Calculated properties

At the rev-vdW-DF2//r²SCAN+rVV10 level, the reaction Hf* + 4 F* + H(Me2amd)(g) → Hf vacancy + HfF3(Me2amd)(g) + HF(g) (Me2amd = N,N'-dimethylacetamidinate) at a top Hf atom (originally bonded to 6 F) on (100) HfF4 surface (surface unit cell of 1.52 nm²) (remark: r2SCAN+rVV10 missed its lab check on which materials etch) shows an overall reaction energy per atom removed of 2.93 eV.
According to binary-encounter-Bethe (BEB) theory on Hartree-Fock orbitals with an ωB97M-V threshold, gaseous OsI3 (name: osmium triiodide) (remark: not checked against measurements; Hartree-Fock's electronic state may differ from DFT's) has an electron-impact ionization rate coefficient (Maxwellian electrons, kT = 2 eV) of 8.9e-16 m³/s, an electron-impact ionization rate coefficient (Maxwellian electrons, kT = 3 eV) of 6.6e-15 m³/s, an electron-impact ionization rate coefficient (Maxwellian electrons, kT = 5 eV) of 3.8e-14 m³/s and an electron-impact ionization rate coefficient (Maxwellian electrons, kT = 10 eV) of 1.7e-13 m³/s.
At the r2SCAN level, nitrogen substituting for oxygen in amorphous InGaZnO4 (O site with Ga–O = 2.02 Å and In–O = 2.11, 2.16, 2.29 Å before defect formation) (remark: a learned potential made the glass; not checked against measurements, and a related check on crystals missed; one site in one model) shows a reaction energy of filling the O vacancy (negative if favourable) (from ½N2, charge 0 when empty and -1 when filled, Fermi level at the conduction band minimum) of 0.35 eV and a reaction energy of filling the O vacancy (negative if favourable) (from ½N2, charge +2 when empty and -1 when filled, Fermi level at the conduction band minimum) of 1.38 eV.
According to RPBE//rev-vdW-DF2, P2Sc3 (No. 62) (remark: not checked against measurements) has a harmonic enthalpy of formation at 298 K (from solid Sc and black phosphorus) of -1.277 eV/atom.
According to r²SCAN+rVV10, one Ne atom in amorphous sp²-bonded BN (at one cell's bottleneck, in a ring of 6 B and 6 N atoms, centred 1.88 Å from the nearest atom of the undisturbed glass, closest contact Ne to B 2.17 Å, at the transition state) (remark: the glass is a bond-switching model) has a Bader charge of Ne of -0.06 e, a largest displacement of an atom of the glass of 0.46 Å and a strain energy of the glass of 1.05 eV.
According to r²SCAN on r²SCAN+rVV10 geometries, a surface O atom (bonded to 3 Mg, and to Mg of the adsorbate; level with the adsorbate-free surface's top heavy atom) beside the adsorbed product of the step O-H* + MgCp2 → O-Mg(C5H5)* + CpH on hydroxylated (111)-oriented MgO slab with 13.1 bridged OH groups per nm² (adsorption density 1.09 nm⁻²) (remark: the product may have lower forms) has a Bader charge of O (ground state) of -1.62 e and a Bader charge of O (with the core hole, counting its charge) of -0.89 e.
According to HSE06, O-site vacancy in 1:1 Ga:Zn amorphous oxide (cation atomic ratio) (average over 6 sites with 1 Ga + 3 Zn around the O site, EF at the CBM, relative to ½O2) (remark: a learned potential made the glass; not checked against measurements) has a formation energy (charge 0) of 3.93 eV.
According to ωB97M-V//r²SCAN+rVV10, the reaction [C2H3O2]* + Hf(NMe2)4 → NMe2* + [C2H3O2]Hf(NMe2)3 (Hf(NMe2)4 = tetrakis(dimethylamido)hafnium) at a full inhibitor layer of acetic acid (bound by AcOH + OH* → C2H3O2* + H2O; 0.7 per nm²) on model SiOCH: methylated a-SiO2, 2.8 Si-CH3 nm⁻², 1.4 OH nm⁻² (1.45 nm² surface unit cell) (remark: not checked against measurements; one patch of a glass that a learned potential made; the slab may have a lower form) has a reaction energy (from the separated reactants to the separated products) of -0.89 eV.
At the one-shot HSE06 on r²SCAN+rVV10 orbitals and geometries level, a free-standing (100) film of 12 cation layers cut from polar orthorhombic (Pca21) ZrO2 (polar axis c, bare) (remark: not checked against measurements) shows a surface energy (mean of both faces) of 1.4 J/m², an energy relative to the bulk monoclinic (P21/c) phase of 247.1 meV per cation and an energy of the crystal that it was cut from relative to the bulk monoclinic (P21/c) phase of 62.4 meV per cation.
At the rev-vdW-DF2 level, an adlayer of SiH on W(110) (1.14 nm² cell) shows a work function (0.9 per nm²) of 4.99 eV, a mean Bader charge per adsorbate (0.9 per nm²) of -0.29 e, a work function (2.6 per nm²) of 4.92 eV, a mean Bader charge per adsorbate (2.6 per nm²) of -0.25 e, a work function (5.3 per nm²) of 4.81 eV and a mean Bader charge per adsorbate (5.3 per nm²) of -0.22 e.
At the optB88-vdW//rev-vdW-DF2 level, Br loss from SiBrN(CH3)2* to give SiN(CH3)2* and Br* on the Si-terminated (210) facet of TiSi (axis convention b < c < a) (remark: not checked against measurements) shows a reaction energy (each species adsorbed separately) of -0.09 eV.
According to a collision-limit estimate on ωB97M-V//PBE0-D3(BJ), the gas-phase reaction [BeBr2]2 → 2 BeBr2 (remark: not checked against measurements) has a log10 of an upper bound on the high-pressure rate constant in s⁻¹ (200 °C) of 6.3, a log10 of an upper bound on the high-pressure rate constant in s⁻¹ (300 °C) of 8.2 and a log10 of an upper bound on the high-pressure rate constant in s⁻¹ (400 °C) of 9.6.